First-principles data

Crystal	Space group	Case	expt.	Theory	Remark	Result
fcc Co	-	-	Debye temperature 410 K (cubic)	PBE	-	elastic Debye temperature θD 504.2 K
Eu3Pt4In4	I-43m, cubic	-	-	PBEsol	-	volume 24.1 Å3/atom
Li2TaNbO6	R-3, rhombohedral	+1.5% uniaxial strain along [0001]	-	MS2	-	computed minimum direct band gap 3.063 eV
SiGe	Imm2	-1.5% biaxial strain in the (001) plane, other dimensions held	-	PBEsol	-	average nearest-neighbor distance 2.352 Å; shortest Si nearest-neighbour distance 2.345 Å; d_max from Si to its first coordination shell 2.406 Å
HoNiAs2	P4/nmm	-	-	PBE	-	volume 18.2 Å3/atom
PbGeSeTe	R3m, rhombohedral	-	-	MACE-MPA-0 (machine-learned potential)	-	formation energy per atom -0.32 eV/atom
CSi2	C2/m, monoclinic	-1.6% biaxial strain in the (100) plane	-	MEAM (force field)	-	volume 13.0 Å3/atom
In2Ga4AlSb7	Imm2, orthorhombic	-	-	PBE+D3(BJ)	doubtful: the gap is so narrow that the bands may be crossed or inverted	computed minimum direct band gap 0.023 eV